Simulation summary

Calculations on As_Se in MgZn7Se8 (No. 216) (ordered alloy, 16e Wyckoff site, 4-fold Zn coordination, average bond length 2.47 Å) with DFT-HSE06 yield a distance from the As atom to its nearest neighbour, Zn (charge +1) of 2.40 Å, a displacement of the As atom from the lattice site (charge +1) of 0.75 Å, a distance from the As atom to its nearest neighbour, Zn (charge 0) of 2.41 Å and a displacement of the As atom from the lattice site (charge 0) of 0.08 Å.